{"compound": "Al2TiO5", "space_group": "No. 36", "method": "r²SCAN", "d_NN(Al–O) [angstrom]": 1.82, "d_NN(Ti–O) [angstrom]": 1.82}
{"compound": "Ba2GeTe2Se2", "space_group": "No. 11", "system": "mobile electrons", "method": "r²SCAN + spin-orbit coupling", "remark": "The undoped crystal's own electrons and holes change the coefficient by 10 μV/K or more up to 10¹⁸ per cm³ at 900 K, and the second set's often at heavier doping and lower temperature too. Those values hang on the gap, and on giving electrons and holes the same relaxation time. r2SCAN usually makes a gap too narrow. HSE06 gives these bands a gap of 1.42 eV", "Seebeck coefficient α for a doping density of 1e+18/cm³ at 600 K [uV/K]": -598, "Seebeck coefficient α for a doping density of 1e+19/cm³ at 600 K [uV/K]": -400, "Seebeck coefficient α for a doping density of 1e+20/cm³ at 600 K [uV/K]": -204, "Seebeck coefficient α for a doping density of 1e+21/cm³ at 600 K [uV/K]": -56}